Computed values

Crystal; Symmetry; System; Functional; Remark; Result; experimental value
amorphous InGaZnO4 (cooled at 270 K/ps); -; "O atom (bonded to 1 In, 1 Ga and 1 Zn; 3.82 Å from the defect) at an O vacancy (charge +2; the missing O was bonded to 1 In, 1 Ga and 2 Zn; nearest metals In at 2.2 Å, Ga at 2.4 Å, Zn at 2.4 Å, Zn at 2.5 Å and In at 3.6 Å)"; r²SCAN; "not checked against measurements; a learned potential made the glass; without the cell's charged background, about 0.2 eV higher per unit of positive charge; with the core hole its sign may differ"; "O 1s binding energy shift without final-state effects, relative to the O average in the defect-free film -0.47 eV; initial-state O 1s core-level binding energy shift relative to the same atom in the defect-free structure -0.03 eV"; -
a-InGaZnO (In:Ga:Zn = 3:1:2); -; "O atom (bonded to 2 Ga and 1 Zn; 2.32 Å from the defect) at interstitial H (charge -1; as a hydroxyl; nearest metals In at 2.7 Å, In at 2.8 Å, In at 2.8 Å, Ga at 2.9 Å and Zn at 3.3 Å)"; HSE06 on r²SCAN geometries; "such values missed their lab check; a learned potential made the glass; it may ionize in a larger cell; metals trap two of the electrons, and in HSE06 such forms are almost never as stable as charge +1"; ¹⁷O quadrupolar coupling constant C_Q 4.81 MHz; -
the reaction cyclo[C(CHCH3)CHCHCHCH]* → cyclo[C(CHCH2)CHCHCHCH]* + H* on Ir(111); -; -; rev-vdW-DF2; -; "C-H separation at the saddle point for the dissociating bond 1.48 Å; TS imaginary mode frequency with a frozen slab (absolute value) 751 cm^-1; net QTAIM charge on the adsorbate in the transition state -0.14 e; E_ZPE(TS) − E_ZPE(IS) -0.14 eV"; -
1-methoxy-2-methyl-2-propanol adsorbed on hydroxylated α-Al2O3(0001), with 15.3 bridging OH per nm²; -; non-dissociative adsorption, θ = 0.73 nm⁻²; HSE06-D3//r²SCAN+rVV10; not checked against measurements; E_ad (negative values indicate attraction to the surface) -1.03 eV; -
amorphous In-Ga-Zn oxide (In:Ga:Zn = 3:1:1); -; 98 O atoms, defect-free, quenched sample 3; r²SCAN with semicore states; "such values missed their lab check; a learned potential made the glass"; "average absolute nuclear quadrupole coupling constant C_Q of ¹⁷O across all sites 3.48 MHz; magnitude of the ¹⁷O quadrupole coupling constant C_Q averaged over the 43 atoms with 3 metal nearest neighbors 4.54 MHz; magnitude of the ¹⁷O quadrupole coupling constant C_Q averaged over the 53 atoms with 4 metal nearest neighbors 2.59 MHz"; -
adsorbed SOCl2 on TMS-capped α-cristobalite SiO2(101), 2.4 O-TMS/nm² and 2.4 OH/nm²; -; non-dissociative adsorption, θ = 0.61 nm⁻²; rev-vdW-DF2//r²SCAN+rVV10; "not checked against measurements; distant slab atoms move, so it may depend on the cell's size; one of several forms of this termination; at best metastable, as a reacted form is lower in r2SCAN+rVV10"; E_ad (negative values indicate attraction to the surface) -0.44 eV; -
phosphorus at the Σ5 (001) twist grain boundary in body-centered cubic molybdenum; -; substitutional at the most open Mo site, one solute per 0.99 nm²; r²SCAN; this method missed its lab check; energy change on moving the solute from a substitutional site in bulk Mo to the segregation site -0.65 eV; -
amorphous HfO2 with 6.7 OH per 100 Å² of surface; -; "reaction [C5H7O2]* + HfCp(NMe2)3 → NMe2* + [C5H7O2]Hf(C5H5)(NMe2)2* (HfCp(NMe2)3 = (cyclopentadienyl)tris(dimethylamido)hafnium) at a full inhibitor layer of acetylacetone (enol) (bound by Hacac + OH* → C5H7O2* + H2O; 3.3 per nm²), less one molecule per cell,, supercell area 1.19 nm², p_gas = 10 Pa"; transition-state theory on HSE06-D3(BJ)//r²SCAN+rVV10; "not checked against measurements; a higher saddle may lie on the way; from a constrained structure, not a true saddle; one patch of a glass that a learned potential made; with estimated vibrations"; log10(k/s⁻¹) from the adsorbed state at 250 °C -14.9; -
Si(111) with a monolayer of H (one on each outermost Si atom); -; etch step (*Si)GeHCl2 → *SiH + GeCl2(g) (GeCl2 leaving), 1.15 nm² surface cell; transition-state theory on r²SCAN+rVV10; this method missed its lab check on barriers; "log10(k/s⁻¹) for barrier crossing at 25 °C -13.4; log10(k/s⁻¹) for barrier crossing at 250 °C -2.2; log10(k/s⁻¹) for barrier crossing at 600 °C 3.8"; -
surface reaction Ti(NH2)Br_ads → Ti(NH)Br_ads + H_ads on TiN(100), N/Ti termination; -; -; harmonic transition-state theory on rev-vdW-DF2; "this method missed its lab check on barriers; the barrier may be too low, as DFT didn't follow the whole path"; "log10 of the forward rate coefficient in s⁻¹ at 200 °C 5.8; log10 of the forward rate coefficient in s⁻¹ at 300 °C 7.0; log10 of the forward rate coefficient in s⁻¹ at 400 °C 7.9; log10 of the reverse reaction rate per site in s⁻¹ at unit coverages and 300 °C 11.3"; -
clean Ru(0001) surface; -; "reaction Hf(NMe2)4 → C8H23HfN4* + H* (by C-H scission; Hf(NMe2)4 = tetrakis(dimethylamido)hafnium) at a full inhibitor layer of 1-hexyne (bound by BuCCH → C6H9* + ½ H2; 6.3 per nm²), supercell area 1.57 nm², p_gas = 10 Pa"; transition-state theory on r²SCAN+rVV10; "not checked against measurements; a surface atom is drawn up, over an unknown barrier; from a constrained structure, not a true saddle; the final products' energy is unknown; with estimated vibrations"; "log10 of net reaction events per site per second at 150 °C, disregarding competing reactions -75.1; log10 of net reaction events per site per second at 250 °C, disregarding competing reactions -62.0; log10 of net reaction events per site per second at 350 °C, disregarding competing reactions -53.1"; -
β-Si3N4; #176; substitutional Nb on the Si site; HSE06; this method missed its lab check on levels; emission bandwidth at room temperature for electron capture by a center of charge +1 0.67 eV; -
one Sn atom on substrate-free monolayer 1H-MoSe2 with one vacant Mo site; -; -; RPBE on r²SCAN+rVV10 geometries; "not checked against measurements; a trap on the path costs more to leave; leaving the opening costs more"; penetration barrier through the sheet from the landing site 0.63 eV; -
surface reaction Zn(C2H5)2_ads → Zn(C2H5)_ads + C2H5_ads on Rh(111) with a Cl precoverage of 6.0 × 10¹⁴ atoms/cm²; -; surface cell area 1.01 nm²; RPBE//rev-vdW-DF2; any barrier to entering the layer is left out; saddle-point energy with respect to the gaseous reactant 0.66 eV; -
vacuum-separated ZrO2 (110) slab containing 6 cation planes and constructed from the tetragonal structure (space group P42/nmc); -; hkl for a 3.6 × 3.6 × 5.2 Å cell, ε_biax = +3%, bare, symmetry enforced; LDA on r²SCAN+rVV10 geometries; not checked against measurements; relative energy of the identically strained bulk counterpart (unstrained monoclinic P21/c bulk taken as zero) 185.7 meV per cation; -
β-SiC; -; substitutional Pb on the C site, charge state 0, defect concentration 1×10²⁰ cm⁻³, T = 300 K, within the RTA; r²SCAN + T-matrix and Boltzmann transport; this method missed its lab check; "frequency at which the cumulative κ_L reaches 50% of its total 5.8 THz; phonon mean free path at 50% cumulative thermal conductivity 110 nm"; -
h-BN; #194; B vacancy, at the measured lattice, charge -2, spin 1/2, about Cs symmetry, nucleus: B with 3 N at 1.39 to 1.47 Å, 1.39 Å from the atom with the most spin, mean of 2 alike; r²SCAN on HSE06 geometries; -; "nuclear quadrupole coupling constant of ¹¹B 3.60 MHz; Voronoi spin population of the atom -0.006 electrons"; -
dissociative ionization of gas-phase RuO(OH)2 by electron impact to give Ru(OH)2⁺ + O + 2e⁻; -; -; B2GP-PLYP-D3(BJ)//ωB97X-D3(BJ); "not checked against measurements; a ground state's spin is unsure"; thermochemical threshold at 0 K 13.54 eV; -
Ti,C-codoped wurtzite AlN with 2.08% of the cation sites occupied by Ti and 2.08% of the anion sites by C; -; fully relaxed Al47TiCN47 supercell, one special quasi-random structure; r²SCAN; not checked against measurements; "lattice constant a 3.116 Å; unit-cell parameter c 4.979 Å"; -
Al; #225; interstitial O paired with Mn substituting for Al, supercell of 108 sites, pair distance 3.41 Å, 2 shared host neighbours, O with 4 neighbouring Al; r²SCAN; -; "magnetic moment on the Mn atom 3.24 μ_B; magnetic moment on the O atom 0.01 μ_B"; -
NbSi2; P6422; (10-11) surface, outer planes as cut: Nb/NbSi/Si/Si at depths of 0.0/0.6/1.1/1.7 Å; RPBE//rev-vdW-DF2; not checked against measurements; work function 3.3 eV; NbSi2 (P6222): work function 4.34 eV